Au₃Cu₂In (P6̄m2) by r2SCAN (remark: without LO-TO splitting) -> highest Γ-point phonon frequency 212 1/cm
Mn₂FeNi₉ (P3̄m1) by r2SCAN (remark: without LO-TO splitting) -> highest Γ-point phonon frequency 304 1/cm